Calculated properties

We ran PBEsol ΔSCF on r2SCAN+rVV10 geometries on a C atom (bonded to 3 H and N; one of 4 alike) of intact adsorbed SiMe2(NMe2)2 on fluorinated (001) surface of monoclinic HfO$_2$ with a bridging F coverage of 7.6 nm⁻² (adsorbate coverage of 0.95 per nm²) (remark: not checked against measurements; one of several forms of this termination; the surface is metastable, as it has a lower form) and found that its core-level C 1s binding-energy shift (relative to C bonded to 3 H and N in gaseous SiMe2(NMe2)2) is 0.23 eV.